Computed values

| crystal | symmetry | method | result |
|---|---|---|---|
| ScTaRuRh | No. 216 | r²SCAN | Sc–Rh nearest-neighbor distance 2.75 Å; Sc–Ru nearest-neighbor distance 2.75 Å; Ta–Ru nearest-neighbor distance 2.75 Å |
| YAg2Au8 | C2/m | r²SCAN | shortest Au–Au bond length 2.88 Å; Ag–Au nearest-neighbor distance 2.89 Å; Y–Au nearest-neighbor distance 2.98 Å |
| NiCu4Zn | No. 12 | r²SCAN | shortest Cu–Cu bond length 2.52 Å; Ni–Cu nearest-neighbor distance 2.52 Å; Ni–Zn nearest-neighbor distance 2.53 Å |
| K2TlNiF6 | No. 148 | r2SCAN+U | Ni–F nearest-neighbor distance 1.96 Å; Tl–F nearest-neighbor distance 2.19 Å; K–F nearest-neighbor distance 2.64 Å |
| K3SmDy2S6 | C2/m | r2SCAN+rVV10 | Dy–S nearest-neighbor distance 2.76 Å; Sm–S nearest-neighbor distance 2.81 Å; K–S nearest-neighbor distance 3.14 Å |
| K3PaNp2O9 | No. 5 | r2SCAN+U | Np–O nearest-neighbor distance 2.02 Å; Pa–O nearest-neighbor distance 2.12 Å; K–O nearest-neighbor distance 2.93 Å |
| FePdGa2 | No. 123 | r²SCAN | Fe–Ga nearest-neighbor distance 2.52 Å; Pd–Ga nearest-neighbor distance 2.68 Å |
| MgFeRh | No. 129 | r²SCAN | Fe–Rh nearest-neighbor distance 2.55 Å; Mg–Rh nearest-neighbor distance 2.68 Å |